DFT results

We ran r2SCAN on the (10-10) Sn6CuAu2Ni3 surface (P-3m1) (7.0 Å film) and found that its density of states N(E) averaged over approximately EF ± 0.2 eV is 0.550 states/eV per atom.